## Ti(CH3)Cl3 adsorbed on Al-terminated γ-TiAl(110) precovered with 3.7 CH3CH(CH2)CH3 per nm², 1.37 nm² cell
rev-vdW-DF2 results
remark: the layer rearranges into a higher form than its reference, and a lower one may exist; may include a further rebuilding of the surface
shortest adsorbate-surface Ti-Ti bond length: 2.70 Å
d_min(Ti–Al), adsorbate Ti to surface Al: 2.78 Å
d_min(C–Al), adsorbate C to surface Al: 2.21 Å
d_min(Cl–Al), adsorbate Cl to surface Al: 2.33 Å
length of the Ti–C bond in the adsorbed state: 2.20 Å
longest intra-adsorbate C-H bond length: 1.12 Å